DFT results

Within r2SCAN, Cu at infinite dilution in eta-Ti3N2 is found to have a heat of solution of Cu of 2.44 eV, a heat of solution of Cu at saturation of 2.46 eV, a change of volume by one atom of Cu of -0.5 Å³ and an excess of the heat at saturation over that from the element of 0.02 eV. Cu at infinite dilution in V2Ti5B6C3 (Cmmm, No. 65) was studied in r2SCAN, where its heat of solution of Cu equals 1.36 eV, its heat of solution of Cu at saturation equals 1.36 eV, its change of volume by one atom of Cu equals 0.0 Å³ and its excess of the heat at saturation over that from the element equals 0.00 eV. Cu at infinite dilution in TaZr2C3 (P-3m1, No. 164) was studied in r2SCAN, where its heat of solution of Cu equals 1.91 eV, its heat of solution of Cu at saturation equals 1.91 eV, its change of volume by one atom of Cu equals 9.1 Å³ and its excess of the heat at saturation over that from the element equals 0.00 eV. A dilute Cu solute in HfZr2N3 (P-3m1) was studied in r2SCAN, where its heat of solution of Cu equals 0.89 eV, its heat of solution of Cu at saturation equals 0.89 eV, its change of volume by one atom of Cu equals -0.6 Å³ and its excess of the heat at saturation over that from the element equals 0.00 eV. Cu at infinite dilution in WC-type niobium nitride was studied in PBEsol, where its heat of solution of Cu equals 2.38 eV, its heat of solution of Cu at saturation equals 2.38 eV, its change of volume by one atom of Cu equals -2.1 Å³ and its excess of the heat at saturation over that from the element equals 0.00 eV. Within r2SCAN, Cu at infinite dilution in W8Hf (I4/mmm, No. 139) is found to have a heat of solution of Cu of 1.72 eV, a heat of solution of Cu at saturation of 1.79 eV, a change of volume by one atom of Cu of -2.2 Å³ and an excess of the heat at saturation over that from the element of 0.07 eV. Cu at infinite dilution in NbZr2C3 (C2/m, No. 12) was studied in r2SCAN, where its heat of solution of Cu equals 2.66 eV, its heat of solution of Cu at saturation equals 2.66 eV, its change of volume by one atom of Cu equals 9.2 Å³ and its excess of the heat at saturation over that from the element equals 0.00 eV. Within r2SCAN, a dilute Cu solute in V2CN (P63/mmc) is found to have a heat of solution of Cu of 2.75 eV, a heat of solution of Cu at saturation of 2.75 eV, a change of volume by one atom of Cu of 1.0 Å³ and an excess of the heat at saturation over that from the element of 0.00 eV. Within r2SCAN, a dilute Cu solute in TaC (P63/mmc) is found to have a heat of solution of Cu of 2.30 eV, a heat of solution of Cu at saturation of 2.30 eV, a change of volume by one atom of Cu of -0.5 Å³ and an excess of the heat at saturation over that from the element of 0.00 eV. Within r2SCAN, Cu at infinite dilution in Ti7C6 (R-3, No. 148) is found to have a heat of solution of Cu of 2.92 eV, a heat of solution of Cu at saturation of 2.94 eV, a change of volume by one atom of Cu of 8.9 Å³ and an excess of the heat at saturation over that from the element of 0.02 eV. Cu at infinite dilution in TaTi3C3N (Pm-3m, No. 221) was studied in r2SCAN, where its heat of solution of Cu equals 2.45 eV, its heat of solution of Cu at saturation equals 2.45 eV, its change of volume by one atom of Cu equals 9.5 Å³ and its excess of the heat at saturation over that from the element equals 0.00 eV. Within r2SCAN, Cu at infinite dilution in Al2V5C3 (R-3m, No. 166) is found to have a heat of solution of Cu of 0.81 eV, a heat of solution of Cu at saturation of 1.12 eV, a change of volume by one atom of Cu of -0.6 Å³ and an excess of the heat at saturation over that from the element of 0.31 eV. Within r2SCAN, a dilute Cu solute in ScTi2N2 (Immm) is found to have a heat of solution of Cu of 2.93 eV, a heat of solution of Cu at saturation of 3.01 eV, a change of volume by one atom of Cu of -0.3 Å³ and an excess of the heat at saturation over that from the element of 0.07 eV. Within r2SCAN, Cu at infinite dilution in ordered W0.75Mo0.25C (P-6m2, No. 187) is found to have a heat of solution of Cu of 4.09 eV, a heat of solution of Cu at saturation of 4.09 eV and a change of volume by one atom of Cu of -0.8 Å³. Cu at infinite dilution in AlW8 (I4/mmm, No. 139) was studied in r2SCAN, where its heat of solution of Cu equals 0.80 eV, its heat of solution of Cu at saturation equals 0.99 eV, its change of volume by one atom of Cu equals -2.9 Å³ and its excess of the heat at saturation over that from the element equals 0.19 eV. Within r2SCAN, Cu at infinite dilution in Ti3Hf3C2N3 (P1, No. 1) is found to have a heat of solution of Cu of 2.70 eV, a heat of solution of Cu at saturation of 2.81 eV, a change of volume by one atom of Cu of 9.6 Å³ and an excess of the heat at saturation over that from the element of 0.11 eV. Within r2SCAN, Cu at infinite dilution in Re2MoC (P3m1, No. 156) is found to have a heat of solution of Cu of 0.83 eV, a heat of solution of Cu at saturation of 0.83 eV, a change of volume by one atom of Cu of -2.4 Å³ and an excess of the heat at saturation over that from the element of 0.00 eV. Within r2SCAN, a dilute Cu solute in ScTaW2C4 (Pnnm) is found to have a heat of solution of Cu of 3.63 eV, a heat of solution of Cu at saturation of 3.63 eV, a change of volume by one atom of Cu of 9.3 Å³ and an excess of the heat at saturation over that from the element of 0.00 eV. Cu at infinite dilution in Ti4C3As (P6_3/mmc, No. 194) was studied in r2SCAN, where its heat of solution of Cu equals 0.59 eV, its heat of solution of Cu at saturation equals 0.59 eV, its change of volume by one atom of Cu equals -0.7 Å³ and its excess of the heat at saturation over that from the element equals 0.00 eV. Within r2SCAN, Cu at infinite dilution in V2Hf2Si3 (P2_1/c, No. 14) is found to have a heat of solution of Cu of 0.73 eV, a heat of solution of Cu at saturation of 1.00 eV, a change of volume by one atom of Cu of 0.5 Å³ and an excess of the heat at saturation over that from the element of 0.27 eV. Within PBEsol, Cu at infinite dilution in NbTaHf2C4 (R-3m, No. 166) is found to have a heat of solution of Cu of 2.83 eV, a heat of solution of Cu at saturation of 2.83 eV, a change of volume by one atom of Cu of 8.6 Å³ and an excess of the heat at saturation over that from the element of 0.00 eV. Cu at infinite dilution in Fe3MnN4 (P-4m2, No. 115) was studied in r2SCAN, where its heat of solution of Cu equals 1.52 eV, its heat of solution of Cu at saturation equals 1.52 eV, its change of volume by one atom of Cu equals -2.6 Å³ and its excess of the heat at saturation over that from the element equals 0.00 eV. Within r2SCAN, Cu at infinite dilution in FeTi (Pm-3m, No. 221) is found to have a heat of solution of Cu of 0.33 eV, a heat of solution of Cu at saturation of 0.62 eV, a change of volume by one atom of Cu of 2.9 Å³ and an excess of the heat at saturation over that from the element of 0.29 eV. Cu at infinite dilution in Ta3Hf2C5 (C2/m, No. 12) was studied in r2SCAN, where its heat of solution of Cu equals 2.92 eV, its heat of solution of Cu at saturation equals 2.92 eV, its change of volume by one atom of Cu equals 8.8 Å³ and its excess of the heat at saturation over that from the element equals 0.00 eV.